DFT results

DD-r2SCAN predicts that the B-H pair (B(Al)–Hᵢ) in 2H-AlN (lowest-energy configuration for each charge state) (remark: not checked against measurements) has a relaxation volume (charge +1, Fermi level at the valence band top) of -3.1 Å³, a relaxation volume (charge +1, Fermi level at the conduction band bottom) of 3.9 Å³, a slope of the formation energy with tensile biaxial strain in the (001) plane (charge +1, Fermi level at the valence band top) of 123 meV/%, a slope of the formation energy with tensile strain under uniaxial stress along [100] (charge +1, Fermi level at the valence band top, minimum over orientations) of 1 meV/% and a slope of the formation energy with tensile strain under uniaxial stress along [100] (charge +1, Fermi level at the valence band top, maximum over orientations) of 130 meV/%.

hybrid DFT (HSE06) predicts that the C-O pair (C(Si)–O(C)) in 4H-SiC (lowest-energy configuration for each charge state) (remark: not checked against measurements) has a relaxation volume (charge 0) of -7.8 Å³, a slope of the formation energy with tensile biaxial strain in the (001) plane (charge 0) of 124 meV/%, a slope of the formation energy with tensile strain under uniaxial stress along [100] (charge 0, minimum over orientations) of -17 meV/% and a slope of the formation energy with tensile strain under uniaxial stress along [100] (charge 0, maximum over orientations) of 181 meV/%.

DD-r2SCAN predicts that the C-F pair (Cᵢ–Fᵢ) in diamond cubic Si (lowest-energy configuration for each charge state) has a relaxation volume (charge -1, Fermi level at the valence band top) of 14.0 Å³, a relaxation volume (charge -1, Fermi level at the conduction band bottom) of 16.8 Å³, a slope of the formation energy with tensile biaxial strain in the (001) plane (charge -1, Fermi level at the valence band top, minimum over orientations) of -199 meV/%, a slope of the formation energy with tensile biaxial strain in the (001) plane (charge -1, Fermi level at the valence band top, maximum over orientations) of 68 meV/%, a slope of the formation energy with tensile strain under uniaxial stress along [110] (charge -1, Fermi level at the valence band top, minimum over orientations) of -121 meV/% and a slope of the formation energy with tensile strain under uniaxial stress along [110] (charge -1, Fermi level at the valence band top, maximum over orientations) of 70 meV/%.

hybrid DFT (HSE06) gives Ir at an interstitial site (Irᵢ) in hexagonal GaN (lowest-energy configuration for each charge state) (remark: not checked against measurements) a relaxation volume (charge 0) of 22.9 Å³, a slope of the formation energy with tensile biaxial strain in the (001) plane (charge 0) of -435 meV/%, a slope of the formation energy with tensile strain under uniaxial stress along [100] (charge 0, minimum over orientations) of -180 meV/% and a slope of the formation energy with tensile strain under uniaxial stress along [100] (charge 0, maximum over orientations) of -87 meV/%.

hybrid DFT (HSE06) predicts that Mn at an interstitial site (Mnᵢ) in m-HfO₂ (at the global minimum of its migration energy profile) (remark: not checked against measurements) has a relaxation volume (charge +2, Fermi level at the valence band top) of 7.0 Å³ and a relaxation volume (charge +2, Fermi level at the conduction band bottom) of 7.1 Å³.